crystal; space group; system; method; remark; surface energy per unit area [J m⁻²]; observed
CuPN2; I-42d; (110) surface, 9.3 Å film; PET-OMAD-S (machine-learned potential); -; 1.57; -
Ta3CN2; Ama2; (010) surface, 4.5 Å film; PBE; -; 3.39; -
TiWMoNi intermetallic; F4̄3m; (110) surface plane, 4.4 Å film; SevenNet-0 (machine-learned potential); -; 2.15; -
LiBiI4; Imma; (110) surface, 9.4 Å film; SevenNet-0 (machine-learned potential); -; 0.06; -
Hf₄ZrN₅ (hafnium zirconium nitride); Immm; (010) surface plane, 9.0 Å film; optB88-vdW; doubtful: it includes the strain energy of another functional's geometry; 1.90; -
AgTaS₃ (silver tantalum sulfide); Cmcm; (110) surface plane, 13.0 Å film; PET-OMAD-S (machine-learned potential); -; 0.95; -
CdSnSbBi; R3m; (112̄0) surface plane, 9.4 Å film; PET-MAD-S 1.6 (machine-learned potential); -; 0.42; -
NiCu2; Immm; (010) surface, 3.6 Å film; MEAM (force field); -; 1.49; -
NiO (nickel oxide); P4₂/mmc; (101) surface plane, 12.1 Å film; PET-OMAD-S (machine-learned potential); -; 1.18; -
CsNiCl₃ (cesium nickel chloride); P6₃/mmc; (112̄0) surface plane, 7.1 Å film; vdW-DF2; doubtful: it includes the strain energy of another functional's geometry; 0.36; -
rock-salt NaCl; Fm-3m; (110) surface, 4.0 Å film; PBE+D3(BJ); doubtful: it includes the strain energy of another functional's geometry; 0.42; NaCl (Fm-3m): surface energy = 0.3 J/m² (single crystal)
SnS₂ (tin sulfide); I4̄2d; (110) surface plane, 9.7 Å film; PET-MAD-S 1.6 (machine-learned potential); -; 0.61; -
Ag; -; (001) surface plane, 8.1 Å film; EAM (force field); -; 0.94; Ag (Fm-3m): mean surface energy = 1.14 J/m² (crystal-vapor)
Sn₂SSe; Pmn2₁; (100) surface plane, 8.2 Å film; PET-MAD-S 1.6 (machine-learned potential); -; 0.41; -
TiTaNbMo₃ intermetallic; Cmm2; (010) surface plane, 4.5 Å film; LDA; -; 2.74; -
NaLiGa₈ intermetallic; C2/m; (010) surface plane, 6.3 Å film; AM05; doubtful: it includes the strain energy of another functional's geometry; 0.68; -
rock-salt RbBr; Fm3̄m; (001) surface plane, 13.6 Å film; SCAN; doubtful: it includes the strain energy of another functional's geometry; 0.12; -
LiF (lithium fluoride); -; (110) surface plane, 4.3 Å film; SevenNet-l3i5 (machine-learned potential); -; 0.80; LiF (Fm-3m): surface energy = 0.34 J/m² (single crystal)
K2NiF4-type Sr₂CrO₄; -; (001) surface plane, 12.5 Å film; r2SCAN; -; 0.70; -
α-quartz SiO₂; P3₂21; (0001) surface plane, 9.1 Å film; PBEsol; -; 2.34; SiO2 (quartz, P3121): mean surface energy = 0.78 J/m² (powder)
CdPbSSe; R3m; (112̄0) surface plane, 8.2 Å film; PBEsol; -; 0.38; -
IrPtGe₂ (iridium platinum germanide); Pmn2₁; (100) surface plane, 9.1 Å film; PBEsol; -; 1.82; -
InN (indium nitride); -; (112̄0) surface plane, 5.4 Å film; r2SCAN; -; 1.57; -
InGaSbBi; R3m; (112̄0) surface plane, 4.5 Å film; PBE+D3(BJ); doubtful: it includes the strain energy of another functional's geometry; 0.42; -
MgCdZn2S4; P3m1; (11-20) surface, 5.9 Å film; PBEsol; -; 0.50; -
La2OS2; Pnma; (010) surface, 8.2 Å film; PBE; -; 0.83; -
Ta2NbCN2; Amm2; (010) surface, 13.8 Å film; r2SCAN; doubtful: it includes the strain energy of another functional's geometry; 3.32; -
TaMo intermetallic; Cmmm; (010) surface plane, 7.0 Å film; PBE; -; 2.63; -
SrCu₂Sb₂ (strontium copper antimonide); P4/nmm; (100) surface plane, 6.8 Å film; PET-OMAD-S (machine-learned potential); -; 0.61; -
SrMgSeTe; R3m; (112̄0) surface plane, 6.5 Å film; MACE-MPA-0 (machine-learned potential); -; 0.50; -
Ti₂CN; C2/m; (010) surface plane, 7.5 Å film; PET-OMat-S (machine-learned potential); -; 3.04; -
CoRu intermetallic; P4/mmm; (110) surface plane, 7.2 Å film; PBEsol; -; 3.16; -